## amorphous InGaZnO4, O atom (bonded to 1 In, 1 Ga and 2 Zn; to 1 In, 1 Ga and 1 Zn without the defect; 3.71 Å from the defect) at an O vacancy holding one H (charge +1; as H on metal; the missing O was bonded to 1 Ga and 2 Zn; nearest metals Zn at 1.8 Å, Zn at 2.6 Å, Ga at 3.5 Å, Zn at 3.6 Å and Zn at 3.6 Å)
LAK on r²SCAN geometries results
remark: such values missed their lab check; a learned potential made the glass; includes a lasting rearrangement of the glass
NQCC C_Q for ¹⁷O: 2.94 MHz